{"compound": "AuF5Zn2", "space_group": "C2/c", "method": "r2SCAN0", "static dielectric constant": 6.9}
{"compound": "P2Rb2Sn", "space_group": "Ibam", "method": "phonons at Γ and the response to a field (r2SCAN+rVV10)", "static permittivity, as AMSET was given it": 10.1, "polar phonon's effective energy [meV]": 20}